Simulation summary

[PBE] Mg2Pb2SeTe3 [Fmm2]: hole effective mass m_h* harmonically averaged over directions = 0.464 m0
[LDA] Zn5S3Se2 [Cm], +3% uniaxial strain along [001], other dimensions held: hole effective mass m_h* harmonically averaged over directions = 0.268 m0
[PBEsol] Pb2HfSnO6 [P4mm]: hole effective mass m_h* harmonically averaged over directions = 0.922 m0
[PBEsol] half-Heusler ScNiSb [F-43m] (remark: doubtful: the gap is so narrow that the bands may be inverted): hole effective mass m_h* harmonically averaged over directions = 0.354 m0